First-principles data

second transition state in the aqueous cleavage of the Ge-O bond of Ge(GeH3)(OH)2-OGeH3 (a cluster model of germanium's native oxide) by water, 3 further explicit waters, in pure water, associative path; at this point: Ge-O breaks by ωB97M-V/SMD//B3LYP-D4 => Ge–O(leaving group) Wiberg bond index 0.10, partial charge on the central Ge from IAO population analysis 1.33 e, IAO charge on the leaving O -0.85 e
fourth intermediate in the aqueous cleavage of the Ge-O bond of GeF3-OSi(OH)3 (a cluster model of a silicate of Ge) by H3PO4, 3 further explicit waters, etchant at 1 mol/L, associative path; at this point: adduct by ωB97M-V/SMD//B3LYP-D4 => Ge–O(leaving group) Wiberg bond index 0.42, partial charge on the central Ge from IAO population analysis 1.84 e, IAO charge on the leaving O -0.84 e
third intermediate in the aqueous cleavage of the Ge-O bond of Ge(OH)F2-OSiH3 (a cluster model of SiGe's oxide) by HF with H3O⁺, 3 further explicit waters, etchant at 1 mol/L, its parts already together, associative path; at this point: adduct by ωB97M-V/SMD//B3LYP-D4 => Ge–O(leaving group) Wiberg bond index 0.41, partial charge on the central Ge from IAO population analysis 1.84 e, IAO charge on the leaving O -0.81 e
second intermediate of the Ge(OGeH3)2(OH)–OGeH3 cluster (modelling GeO2) during acid hydrolysis of its Ge–O bond with H3O⁺ in water, 3 further explicit waters, etchant at 1 mol/L, associative path; at this point: adduct by ωB97M-V/SMD//B3LYP-D4 => Ge–O(leaving group) Wiberg bond index 0.79, partial charge on the central Ge from IAO population analysis 1.72 e, IAO charge on the leaving O -0.93 e
the second transition state in the aqueous cleavage of the Ge-O bond of Ge(OH)3-OH by H2O2 (keeping its O-O bond), 3 further explicit waters, etchant at 1 mol/L, associative path; at this point: H transfer by ωB97M-V/SMD//B3LYP-D4 => Ge–O(leaving group) Wiberg bond index 0.70